Computed values

[r²SCAN] La2Co3Al9 (#63) (remark: the magnetic order is undecided): magnetic moment = 0.05 μB/atom
[r2SCAN+U] RbCuO2 (#63): magnetic moment = 0.00 μB/atom
[r2SCANh] ZnAlON (I41md): magnetic moment = 0.00 μB/atom
[r²SCAN] V3GaB8 (#187): magnetic moment = 0.00 μB/atom